Simulation summary

1. α-cristobalite SiO2(101) with 4.9 single silanols per nm², band of the Si-O stretch of OH bonded to Si (mixed with the bend of OH bonded to Si; motion of the slab's own bonds; 6 modes per cell) at the reacting site before the step O-H* + SiMe3(OEt) → O-SiMe2(OEt)* + CH4, 1.6 nm² cell: r2SCAN+rVV10 (remark: not checked against measurements) infrared intensity (per cell, field normal to the surface) 480 km/mol